DFT results

## Pt5Pd2Zn intermetallic [C2/m, No. 12], point defect V_{Pd}^{×}, relative to the pure elements, supercell of 32 atoms
DFT (PBEsol) results
ΔE_f: 1.6 eV

## palladium telluride (Pd3Te2) [Cmcm, No. 63]
DFT-LDA results
remark: doubtful: it includes the strain energy of another functional's geometry
E_f: -0.3 eV per atom

## YbPt3 [Pm-3m], (111) surface, 7.0 Å film
hybrid DFT (HSE06) results
vacuum work function: 4.4 eV

## yttrium vanadium oxide (Y2V2O7) [C2/m, No. 12], (110) surface, film thickness 16.0 Å
HISS results
remark: doubtful
EA: 2.3 eV

## NpPd2Si2 [I4/mmm], Ge substituting for Si, 1 in 10
DFT (PBEsol) results
remark: not the ground state
electronic DOS in a window of about ±0.4 eV centered on the Fermi energy: 1.657 states/eV per atom
near-E_F spin polarization: 61.37 %
total magnetic moment per cell: 18.63 Bohr magnetons
maximum spin magnetic moment on a single atom: 3.435 Bohr magnetons

## barium scandium arsenide (BaSc2As2) [I4/mmm, No. 139]
DFT (PBEsol) results
lowest optical-branch frequency at the BZ center (negative for an imaginary mode): 65.99 cm-1

## TaFeRhZn intermetallic [F-43m, No. 216], (110) surface, film thickness 8.5 Å
DFT (r2SCAN) results
surface energy per unit area: 2.2 J m⁻²

## Co2NiCuAl4 intermetallic [P4mm, No. 99], point defect Fe_{Ni}, 1 out of 4
DFT (r2SCAN) results
remark: doubtful
ΔE_sub: 0.7 eV

## cadmium mercury sulfide (CdHg3S4) [P-43m, No. 215]
hybrid DFT (HSE06) results
calculated bandgap energy: 0.8 eV

## magnesium yttrium tin nitride (Mg2YSnN) [P4/mmm, No. 123], point defect V_{Y}^{×}, relative to the pure elements, supercell of 30 atoms
DFT (r2SCAN) results
ΔE_f: 4.7 eV

## CdHg2S3 [Cmc21], (100) surface, 18.6 Å film
DFT (PBEsol) results
surface energy per unit area: 0.2 J m⁻²

## calcium gallium oxide (CaGa4O7) [C2/c, No. 15], point defect Cu_{Ga} (site 2 of 2), 1 out of 8
r²SCAN+D3(BJ)-ATM results
total magnetic moment per cell: 2 Bohr magnetons
maximum spin magnetic moment on a single atom: 0.981 Bohr magnetons

## Sn2Si7C [R3m]
hybrid DFT (HSE06) results
electronic DOS in a window of about ±0.2 eV centered on the Fermi energy: 0.050 states/eV per atom

## hafnium zirconium sulfide (HfZr2S6) [P-31m, No. 162], sheet, 1-layer-thick film
r²SCAN+D3(BJ) results
EA: 5.2 eV

## aluminum silicide (Al12Si) [Im-3, No. 204], (001) surface, film thickness 11.4 Å
r²SCAN+D3(BJ) results
electronic DOS in a window of about ±0.2 eV centered on the Fermi energy: 0.399 states/eV per atom

## zirconium silicide (Zr3Si2) [P4/mbm, No. 127]
PET-OMAD-S (machine-learned potential) results
E_f: -1.0 eV per atom
lab value: formation enthalpy = -385 kJ/mol, or -0.798 eV/atom (298 K)

## niobium chromium nitride (Nb4CrN5) [I4/m, No. 87], (100) surface, film thickness 10.3 Å
DFT (PBEsol) results
near-E_F spin polarization: 13.61 %
maximum spin magnetic moment on a single atom: 2.364 Bohr magnetons

## fluorite-type PtAl2 [Fm-3m], V substituting for Pt, 1 in 8
SCAN results
electronic DOS in a window of about ±0.4 eV centered on the Fermi energy: 0.410 states/eV per atom
near-E_F spin polarization: -2.10 %
total magnetic moment per cell: 4.446 Bohr magnetons
maximum spin magnetic moment on a single atom: 2.899 Bohr magnetons

## Hf3Au4 intermetallic [I4/mmm, No. 139]
DFT (PBEsol) results
electronic DOS in a window of about ±0.4 eV centered on the Fermi energy: 0.455 states/eV per atom

## WPd3 intermetallic [Pmmn, No. 59], (100) surface, film thickness 4.5 Å
hybrid DFT (HSE06) results
remark: doubtful: it includes the strain energy of another functional's geometry
surface energy per unit area: 1.8 J m⁻²

## ScNiAl2 intermetallic [Cmcm, No. 63], (001) surface, film thickness 16.6 Å
DFT (r2SCAN) results
vacuum work function: 4.0 eV

## Cd4SeTe3 [Amm2]
DFT (r2SCAN) results
elastic Debye temperature θ_D: 165.3 K

## niobium selenide (NbSe2) [P-6m2, No. 187], point defect La_{Nb} (site 1 of 3), 1 out of 12
r²SCAN+D3(BJ) results
ΔE_sub: 0.2 eV

## Pb3Se2Te [P-3m1], (11-20) surface, 8.8 Å film
optB88-vdW results
EA: 3.8 eV